Computed values

W2Cr [I4/mmm], (001)-oriented surface, 13.7 Å thick film / r²SCAN / DOS near EF (about ±0.2 eV): 0.793 states/eV per atom
stannite Ag2CdGeSe4, (100)-oriented surface, 5.9 Å thick film / HSE06 / calculated energy gap: 1.9 eV
ordered In0.375Ga0.625P0.625As0.375 [Pmm2], neutral As antisite on the In site (As(In)) (next to 4 P), pure-element reservoirs, 32-atom supercell / MACE-MPA-0 (machine-learned potential) / E_f: 1.5 eV
Sr4Ga3Ge [Pmm2], neutral Ga antisite on the Ge site (Ga(Ge)), pure-element reservoirs, 32-atom supercell / PBEsol / E_f: 0.6 eV
Fe6Pt5Ni [Immm], (001)-oriented surface, 11.2 Å thick film / r²SCAN / surface energy per unit area: 2.2 J/m2
copper palladium nitride (PdCu3N) [Pm-3m], C-for-N substitution (C(N)), substituted fraction x = 1/8 / sX-LDA / DOS near EF (about ±0.4 eV): 0.080 states/eV per atom
BaPdMnGa [Cm] / r²SCAN / a-axis lattice constant: 7.780 Å / cell parameter along the b axis: 4.492 Å / cell length c: 6.278 Å / mass density: 6.126 g cm⁻³ / mean nearest-neighbour distance: 2.755 Å / mean bond length at the Pd site for 6-fold coordination: 2.649 Å
BeCuAgCl4 [I-4] / PBEsol / incompressibility: 26 GPa
Ca3Hg2AsP3 [Cm] / LDA (remark: doubtful: it includes the strain energy of another functional's geometry) / ΔH_mix relative to Ca3Hg2As4 (C2/m) and Ca3Hg2P4 (C2/m): 9.131 meV atom⁻¹
LaVNiP2 [I-4m2] / PBEsol / a-axis lattice constant: 3.824 Å / cell length c: 11.34 Å
In3PAs2 [Pm] / r²SCAN / a-axis lattice constant: 7.396 Å / cell parameter along the b axis: 4.272 Å / cell length c: 10.46 Å / mass density: 5.280 g cm⁻³ / mean nearest-neighbour distance: 2.596 Å / angle β between the conventional lattice vectors a and c: 90.02 deg
LiTl2TiCl6, slab cut parallel to the (10-10) plane, ≈12-Å-thick layer with the outermost Cl substituted by I, indices in the ordered crystal's lattice basis / r²SCAN / largest local spin magnetic moment μ_spin: 0.848 μ_B
VPtSe3Te [Pm] / HSE03 / net magnetization: 0.2 μ_B/atom
Cd5Zn2S6Se [R3m], neutral Cd-on-Zn antisite (next to 4 S), 42-atom cell, from the pure elements / r²SCAN / E_f: 0.0 eV
Ge5Si4C [Cm] / r²SCAN / DOS near EF (about ±0.4 eV): 0.059 states/eV per atom
ordered Y2NBr2.5Cl0.5 [Cm] / PBEsol / ΔEf: -2.1 eV atom⁻¹
K2TeBr4I2 [C2/m], (001)-oriented surface, 6.4 Å thick film / HSE06 / calculated smallest valence-to-conduction band gap at the same k-point: 2.868 eV
CaLa2ZrO6 [P2_1/c] / HSE06 / a-axis lattice constant: 5.779 Å / cell parameter along the b axis: 6.002 Å / cell length c: 10.16 Å
Ca3HfZr2N6 [C2/m], (100) surface, 7.0 Å film / vdW-DF3-opt2 / ionisation energy: 3.5 eV
YMn2Si2 [I4/mmm], Ga substituting for Si, 5.56% Ga / PBEsol (remark: doubtful: differences from other cells or methods may come from unequal k-meshes, smearings or other settings) / net spin magnetization integrated over the cell: 31.35 μ_B / largest local spin magnetic moment μ_spin: 1.921 μ_B
Ag2PdO2 [C2/m], (110)-oriented surface, 5.6 Å thick film / MACE-MPA-0 (machine-learned potential) (remark: doubtful: the cells may differ in a second way, such as a distortion that only some of them made, so their differences needn't come from the stated change) / surface energy per unit area: 0.9 J/m2
VIrO5 [C2/c], neutral missing O atom (Va(O)) (site 2 of 3), pure-element reservoirs, 28-atom supercell / vdW-DF (remark: doubtful: it includes the strain energy of another functional's geometry) / E_f: 3.1 eV
Cd2SeTe [P4/nmm] / r²SCAN / DOS near EF (about ±0.2 eV): 0.219 states/eV per atom
Ba3Ge4 [Cmmm], neutral missing Ge atom (V(Ge)) (site 1 of 4), Ba-rich environment, 28 atoms per supercell / AM05 (remark: doubtful: it includes the strain energy of another functional's geometry) / E_f: 0.2 eV